Task: estimate the DFT (PBEsol) result for a (11-20)-oriented Ru<sub>2</sub>NiCu<sub>5</sub> surface in No. 156 (6.4 Å thick film).
Answer: surface energy γ 2.26 J m⁻²

Task: estimate the HSE12s result for a (110)-oriented rock-salt GaTe surface in No. 225 (10.2 Å thick film) (remark: doubtful: it includes the strain energy of another functional's geometry).
Answer: surface energy γ 0.41 J m⁻²

Q: What does r2SCAN meta-GGA give for the (100) surface of TiMoCu in P4/nmm (4.7 Å film)?
A: The surface energy γ is 2.67 J m⁻².

Task: estimate the N12 result for a (100)-oriented Hf<sub>6</sub>MoAl surface in No. 139 (11.3 Å thick film) (remark: doubtful: it includes the strain energy of another functional's geometry).
Answer: surface energy γ 2.00 J m⁻²

Task: estimate the PET-OMat-S (machine-learned potential) result for a (11-20)-oriented Fe<sub>3</sub>Co<sub>5</sub> surface in No. 156 (3.7 Å thick film).
Answer: surface energy γ 2.46 J m⁻²

Q: What does r2SCAN meta-GGA give for a (110)-oriented Ta<sub>2</sub>RuNiSn<sub>2</sub> surface in No. 122 (4.3 Å thick film)?
A: The surface energy γ is 1.95 J m⁻².

Q: What does PET-OMat-S (machine-learned potential) give for a (001)-oriented La<sub>2</sub>GaN<sub>3</sub> surface in No. 15 (17.8 Å thick film)?
A: The surface energy γ is 1.13 J m⁻².

Q: What does DFT (PBEsol) give for a (010)-oriented SnS surface in No. 19 (14.8 Å thick film)?
A: The surface energy γ is 0.35 J m⁻².

Task: estimate the GAM result for the (100) surface of In2PAs in Pca21 (3.6 Å film) (remark: doubtful: it includes the strain energy of another functional's geometry).
Answer: surface energy γ 0.13 J m⁻²

Q: What does r2SCAN+SOC give for a (11-20)-oriented BaSrMgPd surface in No. 160 (9.1 Å thick film)?
A: The surface energy γ is 0.47 J m⁻².

Q: What does r2SCAN meta-GGA give for a (100)-oriented BaZn<sub>2</sub>AlGe surface in No. 107 (13.3 Å thick film)?
A: The surface energy γ is 0.81 J m⁻².

Q: What does WC give for a (110)-oriented Pd<sub>5</sub>Au<sub>4</sub>Bi surface in No. 123 (4.7 Å thick film) (remark: doubtful: it includes the strain energy of another functional's geometry)?
A: The surface energy γ is 1.17 J m⁻².

Q: What does HSE12 give for a (100)-oriented CaNi<sub>2</sub>Cu<sub>4</sub> surface in No. 139 (9.3 Å thick film) (remark: doubtful: it includes the strain energy of another functional's geometry)?
A: The surface energy γ is 1.16 J m⁻².

Task: estimate the r2SCAN+SOC result for a (101)-oriented HfPt<sub>2</sub> surface in No. 139 (12.7 Å thick film) (remark: doubtful: it includes the strain energy of another functional's geometry).
Answer: surface energy γ 2.07 J m⁻²

Q: What does HSE06 hybrid DFT give for a (010)-oriented Ti<sub>3</sub>Se<sub>4</sub> surface in No. 12 (3.5 Å thick film) (remark: doubtful: it includes the strain energy of another functional's geometry)?
A: The surface energy γ is 0.43 J m⁻².

Q: What does r2SCAN meta-GGA give for a (101)-oriented BaMgAsH surface in No. 129 (11.9 Å thick film)?
A: The surface energy γ is 0.72 J m⁻².